DFT results

[PBEsol ΔSCF on r²SCAN+rVV10 geometries] surface-fluorinated (-111)-oriented monoclinic ZrO2 (fluorine areal density 18.0 nm⁻²) (remark: its lab check passed, but had no case like this; the surface is metastable, as it has a lower form; its calibration, in a metal, may not carry over): bulk-like Zr 3d5/2 binding energy at about 5 Å depth (vacuum-level reference, calibrated using one measured line) = 188.50 eV